r2SCAN+rVV10 gives a 2-atom Mn cluster on θ-TaN(0001), with a full layer of NH in the places of the next N (unreacted with the surface) (remark: this method missed its lab check; rests on an intact structure that is metastable against reacting with the surface; the slab's magnetism may be an artefact; an idealized termination) an energy of the heaped or upright form less the flat-lying form of 0.79 eV. HSE06+D3(BJ)//r2SCAN+rVV10 gives Mg_6 on unpassivated Si(100) p(2×2) (buckled-dimer reconstruction) (unreacted on the surface) (remark: the same calculation in r2SCAN+rVV10 missed its lab check; may include a change of the surface itself; an atom lies within the surface; the program warned about an electronic state) an energy of the heaped or upright form less the flat-lying form of 0.76 eV.